Calculated properties

With r²SCAN, we obtain for an In atom (bonded to 6 O; 3.63 Å from the defect) at an O vacancy holding two H (charge 0; as two H on metals; the missing O was bonded to 1 In, 1 Ga and 1 Zn; nearest metals Ga at 1.7 Å, Zn at 2.0 Å, In at 2.6 Å, Zn at 3.0 Å and In at 3.6 Å) in a-InGaZnO₄ at a low density of 5.24 g/cm³ (remark: not checked against measurements; a learned potential made the glass; includes a lasting rearrangement of the glass; with the core hole its sign may differ) an initial-state In 1s binding-energy shift (relative to its element's mean in the defect-free film) of -0.01 eV and an initial-state In 1s binding-energy shift (relative to the same atom without the defect) of 0.21 eV.